Q: What does PET-MAD give for orthorhombic cadmium chloride (CdCl2) (space group Pnnm) (temperature: 800)?
A: The mean linear thermal expansion coefficient from 300 to 800 K by molecular dynamics with a universal interatomic potential is 38.4 10⁻⁶/K.

Task: estimate the PET-MAD result for rhombohedral HgInSbTe (space group R3m) (temperature: 800).
Answer: mean linear thermal expansion coefficient from 300 to 800 K by molecular dynamics with a universal interatomic potential 8.5 10⁻⁶/K and max-to-min spread Δα of the unit-cell axial expansivities between 300 and 800 K in MD simulations using a universal potential 3.1 10⁻⁶/K